First-principles data

At the HSE06 level, monoclinic Ba4O7Ru2S (#12) shows an average volume per atom of 16 Å^3/atom.